Compound & Space group & Functional & DOS(E$_F$) [per eV per atom] \\
\hline
CrP$_4$ (chromium tetraphosphide) & C2/m & r2SCAN meta-GGA & 0.24 \\